A surface Mo atom (bonded to O and 10 Mo, and to N of the adsorbate; 1.1 Å below the adsorbate-free surface's top heavy atom; one of 2 alike) beside intact adsorbed Zr(NMe2)4 on Mo(110), with half a layer of O in threefold hollows (2×1) (coverage 0.89 per nm²) was studied in r2SCAN+rVV10 (remark: partly dissociated, with a bond stretched by over 18%), where its bond length Mo-O equals 2.08 Å, its shortest bond length Mo-Mo equals 2.51 Å, its longest bond length Mo-Mo equals 3.25 Å and its bond length Mo-N (to the adsorbate) equals 2.34 Å.